{"formula": "CdTe2Zn", "sg": "P3m1", "case": "uniaxially strained by -0.75% along [11-20]", "xc": "bond-order (force field)", "remark": "without LO-TO splitting", "top zone-centre optical mode [cm-1]": 226}
{"formula": "AsBInSb", "sg": "R3m", "xc": "PET-MAD-S 1.6 (machine-learned potential)", "remark": "without LO-TO splitting", "top zone-centre optical mode [cm-1]": 645}
{"formula": "AlGaP2", "sg": "Pmc2_1", "case": "uniaxially strained by +1.2% along [001]", "xc": "PBEsol", "effective mass of electrons [m₀]": 0.27}
{"formula": "CdHgS3Zn", "sg": "P3m1", "xc": "LDA", "lowest zone-centre optic mode frequency (negative when imaginary) [cm-1]": 29.27}
{"formula": "WMo4S10", "sg": "Cm", "case": "+1% biaxial strain in the (100) plane", "xc": "PBE+D3(BJ)", "atomic volume [Å^3/atom]": 17.5}
{"formula": "BGaP2", "sg": "R3m", "case": "-1.5% biaxial strain parallel to (0001)", "xc": "PBEsol", "atomic volume [Å^3/atom]": 15.2}
{"formula": "NbO5Ta", "sg": "Pmn2_1", "case": "uniaxially strained by -1% along [010]", "xc": "LDA", "atomic volume [Å^3/atom]": 13.5}
{"formula": "HgI4Zn", "sg": "P-4m2", "case": "-1.2% biaxial strain parallel to (001)", "xc": "PET-OMat-S+D3(BJ) (machine-learned potential)", "remark": "without LO-TO splitting", "top zone-centre optical mode [cm-1]": 201}
{"formula": "SSe3Zn4", "sg": "Pm", "xc": "PBE0@PBE", "calculated lowest direct bandgap [eV]": 3.299}
{"formula": "antifluorite dirubidium telluride", "sg": "Fm-3m", "xc": "PBE0", "calculated band-gap energy [eV]": 3.41, "lab value": "Rb2Te (phase not stated): band gap = 3.3 eV"}
{"formula": "Cd7S4Se3", "sg": "R3m", "xc": "Stillinger-Weber (force field)", "Hill-averaged shear modulus G_H [GPa]": 36.64, "isotropic Young's modulus in the Voigt–Reuss–Hill (VRH) scheme [GPa]": 90.73, "elastic stiffness coefficient c11 [GPa]": 109.4, "elastic stiffness coefficient c12 [GPa]": 33.76, "elastic stiffness coefficient c13 [GPa]": 30.10, "elastic stiffness coefficient c33 [GPa]": 113.1}
{"formula": "3R-molybdenum(IV) sulfide", "case": "-1.5% biaxial strain parallel to (0001)", "xc": "PBE+D3(BJ)", "a [angstrom]": 3.105, "c [angstrom]": 18.11, "ρ [g/cm3]": 5.276, "average nearest-neighbour interatomic distance [angstrom]": 2.389, "min. Mo–1NN distance [angstrom]": 2.389, "distance from Mo to its farthest first-shell neighbor [angstrom]": 2.390, "lab value": "unstrained MoS2 (3R, R3m): a = 3.164, c = 18.364 Å (natural 2H+3R mixed-polytype sample, X-ray diffraction), density = 5.0098 g/cm³ (single crystal)"}
{"formula": "Al5LiS8", "sg": "F-43m", "xc": "PBE", "remark": "without LO-TO splitting", "top zone-centre optical mode [cm-1]": 459}
{"formula": "Ge4Si3Sn", "sg": "R3m", "xc": "r²SCAN", "remark": "doubtful: the gap is so narrow that the bands may be crossed or inverted", "calculated lowest direct bandgap [eV]": 0.029}
{"formula": "MoN2W", "sg": "P-3m1", "case": "(10-10)-plane biaxial strain: +2.4%, cell clamped out of plane", "xc": "PBE", "electronic DOS in a window of about ±0.2 eV centered on the Fermi energy [states/eV per atom]": 0.496, "Fermi-surface average of v_F [10⁵ m/s]": 6.734, "elastic strain energy [meV/atom]": 30.89, "average in-plane stress (tensile positive) [GPa]": 19.40}
{"formula": "Mg2HfSnO6", "sg": "P4/mmm", "xc": "SevenNet-0 (machine-learned potential)", "lowest zone-centre optic mode frequency (negative when imaginary) [cm-1]": -239.5}